Computed values

When CsTlCaSi$_4$O$_{10}$ in P-1 is calculated with PBEsol, the volume is 16 Å³ per atom.
We ran r2SCAN on CaY$_8$MgSi$_6$O$_{26}$ in P3 and found that its volume is 12 Å³ per atom.
We ran r2SCAN+rVV10 on CuBS$_2$ in Cmc2$_1$ and found that its net moment is 0.0 μB per atom.
When YWN3 in Pna21 is calculated with HSE06, the scattering efficiency of the strongest Raman line above 50 cm⁻¹ in HSE06 is 5291.6 10⁻⁹ per cm and steradian, the scattering efficiency of all the Raman lines above 50 cm⁻¹, longitudinal ones aside, in HSE06 is 37421.7 10⁻⁹ per cm and steradian and the share of the strongest Raman line in the spectrum's area, in HSE06 is 14 %.
We ran r2SCAN+U on Ba4Mn4(P2NO6)(P2O7)3 in P1 (remark: the magnetic order is undecided) and found that its net moment is 0.2 μB per atom.
When the (100) facet of intermetallic LiHfCu$_4$ in F-43m is calculated with r2SCAN, the work function is 3.8 eV.
When the (010) surface of GaAlSb2 in Pmn21 is calculated with r2SCAN+rVV10, the ionization potential is 4.9 eV.
We ran r2SCAN on Cs$_8$Sn$_7$MoI$_8$O$_{48}$ in C2 and found that its net moment is 0.0 μB per atom.
When manganese nickel silicide (Mn$_6$Ni$_{16}$Si$_7$) in Fm-3m is calculated with r2SCAN, the largest atomic moment is 3.91 μB, the magnetisation is 0.00 T, the size of the spin polarisation at Fermi level is 0.00 % and the lead of parallel spins over the best other order is -36 meV per magnetic atom.
When ordered Cd$_{0.5}$Zn$_{0.5}$BeTe$_2$ in I-4 is calculated with r2SCAN+rVV10, the density is 5.53 g/cm³, the energy above competing phases is 19 meV/atom and the cohesive energy is 3.06 eV/atom.
We ran r2SCAN on CrZr$_{30}$TiO$_{15}$N$_{33}$ in P1 and found that its energy of formation is -2.3 eV per atom.
We ran r2SCAN on TlSc$_8$Se$_3$S$_9$ in Cm and found that its energy of formation is -2.0 eV per atom.